First-principles data

Q: What does r2SCAN give for the (10-10) surface of HfRh6SiP3 (space group P-6)?
A: The surface energy is 1.64 J/m2.